{"compound": "anatase TiO2 with 2 Al for Ti and 1 O vacancy in 8 formula units", "system": "lowest arrangement found, stress-free, space group P-1, the ideal anatase cell's axes a ≤ b", "method": "DFT (LDA)", "remark": "not checked against measurements; the anatase cell is partly reconstructed; a lower form of the anatase cell exists; its symmetry isn't settled", "a [Å]": 3.392, "b lattice parameter [Å]": 3.578, "c-axis lattice constant [Å]": 10.212, "V/f.u. [Å^3]": 30.12, "maximum deviation of the cell angles from 90° [deg]": 13.0}
{"compound": "CGe3Lu5", "space_group": "P63/mcm", "method": "DFT-r2SCAN", "a [Å]": 8.236, "c-axis lattice parameter [Å]": 6.276}
{"compound": "Ba-doped polar orthorhombic HfO2 (Pca2₁) with Ba on 3.12% of cation sites and charge-compensating vacancies on 1.56% of O sites", "system": "(111) thin film under +3% biaxial strain, one quasirandom Hf31BaO63 supercell", "method": "r2SCAN+rVV10", "remark": "not checked against measurements", "lattice constant a [Å]": 5.328, "unit-cell parameter b [Å]": 5.085, "c-axis lattice parameter [Å]": 5.118}
{"compound": "Y-doped polar orthorhombic Hf0.5Zr0.5O2 (Pca2₁) with Y on 12.5% of cation sites and charge-compensating vacancies on 3.12% of O sites", "system": "(111) thin film under 0% biaxial strain, one quasirandom Hf14Zr14Y4O62 supercell", "method": "r2SCAN+rVV10", "remark": "not checked against measurements", "lattice constant a [Å]": 5.248, "unit-cell parameter b [Å]": 5.086, "c-axis lattice parameter [Å]": 5.134}
{"compound": "charge-compensated La/Sc co-doped polar orthorhombic Hf0.5Zr0.5O2 (Pca2_1) with La on 6.25% and Sc on 6.25% of cation sites and vacancies on 3.12% of O sites", "system": "σ = 0, single SQS configuration, Hf14Zr14La2Sc2O62", "method": "DFT-PBEsol", "remark": "not checked against measurements; the polar phase is strongly distorted", "lattice constant a [Å]": 5.225, "unit-cell parameter b [Å]": 5.075, "c-axis lattice parameter [Å]": 5.119}
{"compound": "ReBe2", "space_group": "P63/mmc", "method": "DFT-PBEsol", "a [Å]": 4.3437, "c-axis lattice parameter [Å]": 7.085, "lab value": "a = 4.36, c = 7.1 Å (C14)"}
{"compound": "B4 Al0.75Sc0.25N with 8.33% As occupancy of the anion site", "system": "σ = 0, single SQS configuration, Al36Sc12N44As4", "method": "r2SCAN+rVV10", "remark": "not checked against measurements", "lattice constant a [Å]": 3.300, "c-axis lattice parameter [Å]": 5.051}
{"compound": "zinc-blende-type AlN alloyed with Sc at a cation fraction of 20.8%", "system": "σ = 0, single SQS configuration, Al38Sc10N48", "method": "DFT (LDA)", "lattice constant a [Å]": 4.438}